- As3B2GaInSb [Cm]: OFR2 density of states within about 0.4 eV of the Fermi level 0.071 states/eV per atom
- MgLaAl2 [P4/mmm]: optPBE-vdW (remark: doubtful) mean Fermi velocity 5.273 10⁵ m/s
- YHfIr2Al [I-4m2]: DFT (PBEsol) volume 19.3 Å³ per atom
- wurtzite aluminium nitride [P6_3mc]: r2SCAN+D3(BJ) static dielectric constant 8.1 [experiment: static permittivity 8.9 (at 1 GHz)]
- MoNb2Ti [F-43m]: HSE06 hybrid DFT density of states within about 0.2 eV of the Fermi level 1.221 states/eV per atom, mean Fermi velocity 5.469 10⁵ m/s
- CrF6Pb [R-3]: vdW-DF-C09 calculated band gap 0.00 eV
- barium dioxide (BaO2) [Cmcm]: DFT (PBEsol) lowest optical phonon at the zone centre (negative if imaginary) 91.93 cm⁻¹
- AgAuCs6O2 [P-6m2]: r2SCAN+D4 calculated band gap 1.74 eV
- BCCs [P6_3/mmc]: RPA@r2SCAN formation energy 0.66 eV per atom
- Br2CaCl2Rb2 [I4/mmm]: mBEEF volume 36.4 Å³ per atom
- MgTi4InN2 [P-6m2]: DFT-LDA (remark: doubtful: it includes the strain energy of another functional's geometry) formation energy -1.39 eV per atom
- rubidium hexachloroplumbate(IV) (Rb2PbCl6) [P-3m1]: HISS+SOC calculated smallest direct gap 3.287 eV, elastic constant C11 25.23 GPa, elastic constant C12 8.21 GPa, elastic constant C13 1.29 GPa, elastic constant C33 8.62 GPa, elastic constant C44 -0.71 GPa